## Mo (110), bare, reaction AlCl3 → AlCl* + Cl* + Cl* at a full inhibitor layer of (dimethylamino)trimethylsilane (bound by SiMe3(NMe2) → SiC5H14N* + ½ H2; 2.0 per nm²), 1.54 nm² cell
optB88-vdW//r2SCAN+rVV10 results
remark: not checked against measurements; the inhibitors move aside, over an unknown barrier
reaction energy from the separated reactants to the adsorbed products: -2.42 eV

## methylated amorphous SiO2 (a model of SiOCH), with 2.8 Si-CH3 and 1.4 OH per nm², carrying the product of O-H* + Mo(NMe2)4 → O-Mo(NMe2)3* + HNMe2, H2 adsorbed, 1.45 nm² cell
r2SCAN+rVV10 results
remark: a bond of the adsorbed molecule is much longer than in the gas; one patch of a glass that a learned potential made; the slab may have a lower form
minimum interatomic distance between H of the adsorbed molecule and Mo of the substrate surface: 1.73 Å
max. intramolecular H-H elongation (adsorbed vs. gas phase): 28 %
net Bader charge of the adsorbed molecule: -0.19 e

## Cu(100) with 0.5 ML Cl in fourfold hollows, c(2×2), reaction Cl* + MoO2Cl2 → MoO2Cl3* (bound by one of its O in the place of that Cl), 1.01 nm² cell, gas at 10 Pa
transition-state theory on r2SCAN+rVV10 results
remark: this method missed its lab check on sticking probabilities; a higher saddle may lie on the way; the product can fall back, so it assumes a further step that takes 1 s; the product is barely a minimum; the saddle may be that of another motion; with estimated vibrations
base-10 logarithm of the per-site net rate in s⁻¹ at 150 °C, assuming no competing reactions: -17.8
base-10 logarithm of the per-site net rate in s⁻¹ at 250 °C, assuming no competing reactions: -16.8
base-10 logarithm of the per-site net rate in s⁻¹ at 350 °C, assuming no competing reactions: -16.1
base-10 logarithm of the per-site net rate in s⁻¹ at 450 °C, assuming no competing reactions: -15.5

## a-Si3N4 surface bearing 4.3 NH2 groups and 4.3 NH groups per nm², reaction [C6H5O]* + HfCl4 → Cl* + [C6H5O]HfCl3 at a full inhibitor layer of phenol (bound by phenol → C6H5O* + H*; 1.7 per nm²), less one molecule per cell,, 1.16 nm² cell, gas at 10 Pa
transition-state theory on optB88-vdW//r2SCAN+rVV10 results
remark: not checked against measurements; an unconfirmed saddle; its edge-sharing tetrahedra may be unusually reactive; one patch of a glass that a learned potential made; the slab has a lower form; with estimated vibrations
base-10 logarithm of the per-site net rate in s⁻¹ at 150 °C, assuming no competing reactions: -12.9
base-10 logarithm of the per-site net rate in s⁻¹ at 250 °C, assuming no competing reactions: -7.9
base-10 logarithm of the per-site net rate in s⁻¹ at 350 °C, assuming no competing reactions: -4.6

## amorphous Al2O3 with 7.2 OH per nm², reaction [C8H17O3P]H* + MoO2Cl2 → [C8H17O3P]MoO2Cl* + HCl at a full inhibitor layer of octylphosphonic acid (bound by OctPO3H2 → OctPO3H2*; 4.5 per nm²), 1.11 nm² cell
optB88-vdW//r2SCAN+rVV10 results
remark: not checked against measurements; a chelated product may be lower; one patch of a glass that a learned potential made; the reference layer relaxed to a lower form; the slab has a lower form
reaction energy from the separated reactants to the separated products: 1.17 eV

## hydroxylated wz-ZnO(0001) slab with a bridging OH surface density of 5.6 nm⁻², bis(ethylcyclopentadienyl)ruthenium adsorbed on a full inhibitor layer of butanethiol (bound by BuSH + OH* → C4H9S* + H2O; 5.5 per nm²), 1.44 nm² cell, gas at 10 Pa
transition-state theory on r2SCAN+rVV10 results
remark: not checked against measurements; the polar slab has an unscreened field; with estimated vibrations
log₁₀ of the equilibrium fractional surface coverage of the undissociated molecule at 250 °C, reactions excluded: -10.5

## Ru (0001), bare, reaction C3H7O* + H2 → iPrOH + H* at a full inhibitor layer of isopropanol (bound by iPrOH → C3H7O* + ½ H2; 3.8 per nm²), 1.57 nm² cell
r2SCAN+rVV10 results
remark: this method missed its lab check on layers' densities and losses; a lower path may exist; the adsorbed molecule has a nearly broken bond
E_TS − E_IS, with the adsorbed state as initial state (IS): 0.67 eV

## hydroxylated rutile SnO2(110) carrying 4.7 terminal OH per nm² and 4.7 bridging OH per nm², reaction O-H* + Ru(tmm)(CO)3 → O-Ru(CO)3(tmm·H)* (Ru(tmm)(CO)3 = tricarbonyl(trimethylenemethane)ruthenium) at a full inhibitor layer of (dimethylamino)trimethylsilane (bound by SiMe3(NMe2) + H* → SiC3H9* + C2H7N; 2.3 per nm²), less one molecule per cell,, 1.29 nm² cell, gas at 10 Pa
transition-state theory on HSE06-D3(BJ)//r2SCAN+rVV10 results
remark: not checked against measurements; sensitive to the slab's thickness; with estimated vibrations
activation energy of the reaction from the adsorbed state, from the local Arrhenius slope at 250 °C: 1.33 eV
log10 k_fwd (k_fwd in s⁻¹, adsorbed reactant) at 250 °C: -0.1
log10 of the backward rate constant (s⁻¹) at 250 °C: 2.2
log10 of the gross forward rate per site in s⁻¹ at 250 °C, not corrected for the reverse reaction: -7.2

## GaN(0001), with OH on three in four of the top Ga atoms and H2O on the rest, Mo(CO)6 adsorbed, 1.05 nm² cell, gas at 10 Pa
transition-state theory on ωB97M-V//r2SCAN+rVV10 results
remark: not checked against measurements; the polar slab has an unscreened field; the slab has a lower form
log₁₀ of the equilibrium fractional surface coverage of the undissociated molecule at 250 °C, reactions excluded: -9.4

## W (110), bare, tetrakis(ethylmethylamido)hafnium adsorbed on a full inhibitor layer of butanethiol (bound by BuSH → C4H9S* + ½ H2; 6.1 per nm²), less one molecule per cell,, 1.48 nm² cell
optB88-vdW//r2SCAN+rVV10 results
remark: not checked against measurements; the reference layer relaxed to a lower form
molecular ΔE_ads (negative for binding): -0.97 eV

## TiN(111), with a full layer of O in the places of the next N, and H on one O in three, reaction O-H* + Ru(cymene)(chd) → O-Ru(chd)(cymene·H)* (Ru(cymene)(chd) = (1,3-cyclohexadiene)(p-cymene)ruthenium), 0.93 nm² cell
rev-vdW-DF2//r2SCAN+rVV10 results
remark: not checked against measurements
reaction energy from the separated reactants to the adsorbed products: 0.05 eV

## a-HfO2 with 6.7 F/nm², reaction [C6H6N]H* + Ru(EtCp)2 → [C6H6N]Ru(EtCp)* + EtCpH (Ru(EtCp)2 = bis(ethylcyclopentadienyl)ruthenium) at a full inhibitor layer of aniline (bound by aniline → aniline*; 3.3 per nm²), 1.19 nm² cell, gas at 10 Pa
transition-state theory on rev-vdW-DF2//r2SCAN+rVV10 results
remark: not checked against measurements; a higher saddle may lie on the way; a spectator ligand has slipped on or left its metal; one patch of a glass that a learned potential made; the slab has a lower form; with estimated vibrations
base-10 logarithm of the per-site net rate in s⁻¹ at 150 °C, assuming no competing reactions: -43.5
base-10 logarithm of the per-site net rate in s⁻¹ at 250 °C, assuming no competing reactions: -35.4
base-10 logarithm of the per-site net rate in s⁻¹ at 350 °C, assuming no competing reactions: -29.9